{"formula": "MnSc2Se2S2", "sg": "Cm", "xc": "r²SCAN", "average phonon frequency of the Mn atoms [cm-1]": 129, "average phonon frequency of the Sc atoms [cm-1]": 208, "average phonon frequency of the Se atoms [cm-1]": 145, "average phonon frequency of the S atoms [cm-1]": 231}
{"formula": "BaCaAgBi", "sg": "F-43m", "xc": "r2SCAN+rVV10", "average phonon frequency of the Ba atoms [cm-1]": 85, "average phonon frequency of the Ca atoms [cm-1]": 120, "average phonon frequency of the Ag atoms [cm-1]": 49, "average phonon frequency of the Bi atoms [cm-1]": 66}